Simulation summary

amorphous InGaZnO4 of low density (5.53 g/cm³), O atom (bonded to 2 In and 1 Ga; 2.53 Å from the defect) at an O vacancy holding one H (charge -1; as H on metal; the missing O was bonded to 2 In and 1 Ga; nearest metals In at 1.4 Å, In at 2.1 Å, Ga at 2.7 Å, Ga at 3.2 Å and Zn at 3.2 Å) by HSE06 on r2SCAN geometries (remark: such values missed their lab check; a learned potential made the glass; it may ionize in a larger cell; metals trap two of the electrons, and in HSE06 such forms are almost never as stable as charge +1) => ¹⁷O C_Q 6.12 MHz
amorphous mixed oxide of indium, gallium and zinc in the atomic proportions 1:3:6, O atom (bonded to 2 In and 1 Ga at 1.83 to 2.31 Å), defect-free, quenched sample 2 by r²SCAN (remark: such values missed their lab check; a learned potential made the glass) => ¹⁷O C_Q 4.39 MHz, electric-field-gradient (EFG) asymmetry η 0.58